Calculated properties

| formula | space group | case | functional | remark | result |
|---|---|---|---|---|---|
| tetragonal AuGaAl | I-4m2 | biaxially strained by +4.5% in the (001) plane | DFT-PBE | - | density of states within about 0.4 eV of the Fermi energy 0.315 states/eV per atom |
| trigonal TaNbC | P3m1 | neutral C-site vacancy, 27-atom supercell, elemental reference states | DFT-PBE | - | formation energy 3.16 eV |
| (11-20) trigonal CaGaGeH surface | P3m1 | 4.2-Å-thick slab | DFT (LDA) | - | calculated E$_{gap}$ 0.54 eV |
| monoclinic BiSbSeTe$_2$ | P2/m | 2D sheet, 1L nanosheet | r2SCAN+D3(BJ) | - | formation energy -0.21 eV atom⁻¹ |
| r-BN | - | 2D sheet, 1L nanosheet | rVV10 | doubtful: it includes the strain energy of another functional's geometry | formation energy -1.26 eV atom⁻¹ |
| CdGeAs$_2$ | - | (110) surface slab, ~8 Å thick, indexed on the ordered crystal's axes, outermost As replaced by Bi | DFT-PBEsol | - | electron affinity (EA) 4.09 eV |
| WGeSi | - | (110) film, about 9 Å thick | SCAN | - | work function Φ 4.48 eV |
| B20 CoGe | P213 | (001) surface, 4.6 Å film | PBE+rVV10L | - | work function Φ 4.61 eV |